Computed values

PBE gives Cd1 Pb1 Se2 (P3m1) (remark: doubtful) a mh* (harmonic average over directions) of 0.512 mₑ.

GLLB-SC gives a two-dimensional crystal of S3 Se1 Zr2 (+1.6% in-plane biaxial strain) (remark: doubtful) a mh* (harmonic average over directions) of 1.458 mₑ.

LDA predicts that Mo2 Se3 Te1 (P3m1) (ε_biax = +1.2% in the (0001) plane) (remark: doubtful: the gap is so narrow that the bands may be inverted) has a mh* (harmonic average over directions) of 1.004 mₑ.

PBE gives In1 La2 O6 Sc1 (Fm-3m) (remark: doubtful) a mh* (harmonic average over directions) of 0.797 mₑ.